Calculated properties

| formula | symmetry | functional | result |
|---|---|---|---|
| C₉H₆O₇Sr | P1̄, no. 2 | r2SCAN+rVV10 | elastic constant (C24) 0.3 GPa; elastic constant (C25) -1.8 GPa; elastic constant (C26) -6.9 GPa; elastic constant (C34) -6.0 GPa; elastic constant (C35) -24.4 GPa; elastic constant (C36) -0.7 GPa |
| Cu₂Si₃Zr₂ | Cmcm, no. 63 | DFT (r2SCAN) | elastic constant (C44) 43.8 GPa; elastic constant (C55) 115 GPa; elastic constant (C66) 91.5 GPa |